Calculations on Ga3Al3P2N4 in Cm with HSE06@PBE yield a theoretical largest spacing between adjacent energy levels near the Fermi level of 3.370 eV and a theoretical HOMO-LUMO energy gap ΔEHL of 3.370 eV.